DFT results

[GGA-PBEsol] C54 TiGe2 (Fddd), +1% biaxial strain in the (001) plane (remark: without LO-TO splitting): top optical phonon = 317 cm-1